Simulation summary

compound	symmetry	case	method	result	experiment
Na2InSbI5Br	P1, triclinic	-	MACE-MPA-0 (machine-learned potential)	ΔEf -0.93 eV/atom	-
TiMoPtAl5	Pmm2, orthorhombic	-	r2SCAN	total EPC strength λ 0.708; electronic mean free path at room temperature 3.422 nm	-
K2NaInI4	P2/m, monoclinic	+0.75% uniaxial deformation along [010]	PBEsol	calculated VBM–CBM gap 2.61 eV	-
PbTe	P21/m	at 1.5 GPa	HSE06	calculated VBM–CBM gap 1.11 eV	PbTe (phase not stated) at ambient pressure: band gap 0.3 eV (298 K, from conductivity slope or optical absorption edge, not stated which)
InGa2P2Sb	Cm, monoclinic	-	LDA	ΔEf -0.15 eV/atom	-
VCo3Ga2	Cmmm, orthorhombic	-	mBEEF	density of electronic states g(E) within roughly 0.4 eV on either side of the Fermi level 0.503 states/eV per atom; spin polarization around the Fermi energy 45.55 %; max. atomic spin moment ms 1.064 μ_B	-
ordered Mg0.5Cd0.25Zn0.25Se	P-4m2, tetragonal	+1% isotropic strain within the (110) plane	r2SCAN	calculated VBM–CBM gap 2.13 eV	-
BaGaSb	P3m1, trigonal	-	PET-OMAD-S (machine-learned potential)	Hill-averaged shear modulus GH 17.53 GPa; aggregate Young's modulus Y (VRH) 45.22 GPa; C11 63.83 GPa; C12 22.24 GPa; C13 28.85 GPa; C33 40.80 GPa	-